Simulation summary

Calculations on Ga$_2$CuCo$_3$Ti$_2$ (space group P4$_2$/mcm, tetragonal) with DFT-r2SCAN yield a volume of 12.6 Å^3/atom.
Calculations on CoCaSiH (space group P4/nmm, tetragonal) with DFT-r2SCAN yield a bulk modulus K of 71 GPa.
With DFT-r2SCAN, we obtain for VCu$_2$O$_5$ (space group P2$_1$/c, monoclinic) a magnetic moment of 0.00 Bohr magnetons per atom.
With rev-vdW-DF2, we obtain for Ge$_2$Te$_3$ (space group C2/c, monoclinic) a density ρ of 5.56 g/cm³ and a decomposition energy (negative if stable) of 95 meV per atom.
With BEEF-vdW, we obtain for Pt4Au5P (space group Cmmm) (compare: mixture) a BEEF-vdW formation energy of -0.110 eV/atom, a Bayesian error estimate for the energy of formation (BEEF-vdW) of 0.027 eV/atom, an ensemble error estimate for the energy with respect to the mixture of competing phases of 18 meV per atom and a share of ensemble functionals that energetically favor it over the mixture of competing phases of 21 %.
Calculations on MgSi2Se5 (space group C2/m) with r²SCAN+rVV10 yield an E$_{form}$ of -0.71 eV/atom.
Calculations on Mn4BiAs2 (space group R-3m) with DFT-r2SCAN yield a volume of 20.0 Å^3/atom.
With DFT-r2SCAN, we obtain for Mn2CuIn (space group F-43m) a shear modulus G of 30 GPa and a Young modulus of 81 GPa.
Calculations on the (10-10) surface of Os2TaAl (space group P-3m1) with DFT-r2SCAN yield a surface formation energy of 3.35 J m-2.
With r²SCAN+rVV10, we obtain for NH$_4$CrCl$_3$ (space group Cc, monoclinic) an E$_{form}$ of -0.96 eV/atom.
Calculations on the (100) surface of Mn23B6 (space group Fm-3m) with DFT-r2SCAN yield a surface formation energy of 2.40 J m-2.
Calculations on SeO$_2$ (space group Cmce, orthorhombic) (no spin) with r²SCAN+rVV10 yield a shear modulus G of 10.7 GPa and a Young modulus of 27.9 GPa.